Simulation summary

According to r2SCAN, the (110) surface of Zr$_{2}$Ni$_{2}$Ge$_{3}$ in Cmcm (slab thickness = 7.6 Å) has a surface energy of 1.9 J/m².
At the HSE06 level, the (11-20) surface of SnTi$_{4}$PN$_{2}$ in P-6m2 (slab thickness = 7.8 Å) (remark: doubtful: it includes the strain energy of another functional's geometry) shows a surface energy of 1.7 J/m².
At the r2SCAN level, the (100) surface of Hf2RuSi2 in P4/mbm (9.4 Å film) shows a surface energy of 2.4 J/m².
At the r²SCAN+D3(BJ) level, the (10-11) surface of Ti$_{2}$Al$_{2}$BaO$_{8}$ in P-3 (slab thickness = 8.2 Å) shows a surface energy of 1.0 J/m².
According to LDA, the (110) surface of HgF2 in Fm-3m (21.5 Å film) (remark: doubtful: it includes the strain energy of another functional's geometry) has a surface energy of 0.6 J/m².
At the r²SCAN+SOC level, the (001) surface of cubic BaSi$_{2}$ (slab thickness = 8.3 Å) (remark: doubtful: it includes the strain energy of another functional's geometry) shows a surface energy of 0.8 J/m².
According to AM05, the (10-10) surface of LiRhSe2 in P-3m1 (16.3 Å film) (remark: doubtful: it includes the strain energy of another functional's geometry) has a surface energy of 0.8 J/m².
According to PBEsol, the (110) surface of Ga$_{2}$PSb in I-42d (slab thickness = 8.2 Å) has a surface energy of 0.7 J/m².
At the r2SCAN level, the (11-20) surface of ZnBeTe$_{2}$ in P3m1 (slab thickness = 4.1 Å) shows a surface energy of 0.2 J/m².
At the r²SCAN+SOC level, the (110) surface of LiTl in Pm-3m (7.2 Å film) shows a surface energy of 0.5 J/m².
At the vdW-DF2 level, the (101) surface of ReLa$_{2}$O$_{5}$ in I4/m (slab thickness = 9.9 Å) (remark: doubtful: it includes the strain energy of another functional's geometry) shows a surface energy of 1.2 J/m².
At the SevenNet-l3i5 (machine-learned potential) level, the (10-11) surface of Mn$_{3}$Sb$_{2}$ in R-3m (slab thickness = 13.4 Å) shows a surface energy of 0.9 J/m².
At the HSE06 level, the (100) surface of HgLi$_{2}$SiSe$_{4}$ in I-42m (slab thickness = 8.6 Å) shows a surface energy of 0.5 J/m².
At the SG4 level, the (100) surface of RhPt2B in Pmmn (6.9 Å film) (remark: doubtful: it includes the strain energy of another functional's geometry) shows a surface energy of 2.5 J/m².
According to HSE06, the (11-20) surface of ZnKSb in P6$_{3}$/mmc (slab thickness = 4.5 Å) has a surface energy of 0.4 J/m².
According to N12, the (001) surface of HgCd$_{4}$O$_{5}$ in I4/m (slab thickness = 4.7 Å) (remark: doubtful: it includes the strain energy of another functional's geometry) has a surface energy of 0.6 J/m².